{"compound": "Σ75 (7-51)[11-2] symmetric tilt grain boundary in fcc Rh", "method": "r2SCAN + Landauer transport", "remark": "this method missed its lab check", "Sharvin-corrected specific resistance [fΩ m²]": 0.292, "mean electron reflection probability [%]": 40.5, "Landauer conductance divided by cross-sectional area [×10¹⁵ S/m²]": 1.387}
{"compound": "fcc Cu [110]-tilt asymmetric GB (-1 1 0)/(0 0 -1) (90.0°)", "method": "LAK + Landauer transport", "remark": "the same calculation in r2SCAN missed its lab check", "Sharvin-corrected specific resistance [fΩ m²]": 0.172, "average electron reflection coefficient, incident from the (-1 1 0) grain [%]": 18.3, "average electron reflection coefficient, incident from the (0 0 -1) grain [%]": 14.3, "Landauer conductance divided by cross-sectional area [×10¹⁵ S/m²]": 0.9501}
{"compound": "the hcp Ru(0001) / 3.5 O atoms per nm² / hcp Ru(0001) junction", "system": "listed from the bottom up, close-packed rows parallel", "method": "PBEsol + Landauer transport", "remark": "the same calculation in r2SCAN missed its lab check on sharp joins of pure metals; an idealized interface", "Sharvin-corrected specific resistance [fΩ m²]": 0.198, "mean electron reflection probability [%]": 25.1, "Landauer conductance divided by cross-sectional area [×10¹⁵ S/m²]": 1.266}
{"compound": "Σ7 (321)[-111] symmetric tilt grain boundary in CsCl-type RuAl", "method": "LAK + Landauer transport", "remark": "the same calculation in r2SCAN missed its lab check on pure metals' clean boundaries", "Sharvin-corrected specific resistance [fΩ m²]": 1.18, "mean electron reflection probability [%]": 61.7, "Landauer conductance divided by cross-sectional area [×10¹⁵ S/m²]": 0.5218}